Calculated properties

1. elementary step MoF6* → MoF5* + F* on the Si termination of Mo3Si(110) at 7.4 nm⁻² Cl precoverage, surface cell area 1.35 nm²: rev-vdW-DF2 (remark: the layer rearranges into a higher form than its reference, and a lower one may exist) d(Mo–F) at the transition state for the bond being cleaved 2.92 Å, imaginary frequency of the transition state (magnitude, rigid slab) 23 1/cm, net atomic Bader charges summed over the adsorbate in the transition state -1.20 e, zero-point energy contribution to the forward activation barrier 0.00 eV
2. surface reaction MoF5(a) → MoF4(a) + F(a) on the Si termination of tetragonal MoSi2(112) in the presence of 14.5 preadsorbed F atoms per nm², surface cell area 1.24 nm²: rev-vdW-DF2 (remark: the layer has a lower arrangement that the search missed; the surface itself rearranges; counts from the reactant's rearranged layer; the top may be too high, as its layer is in a higher form than the reactant's; may include a further rebuilding of the surface) d(Mo–F) at the transition state for the bond being cleaved 2.62 Å, imaginary frequency of the transition state (magnitude, rigid slab) 75 1/cm, net atomic Bader charges summed over the adsorbate in the transition state -1.84 e, zero-point energy contribution to the forward activation barrier 0.03 eV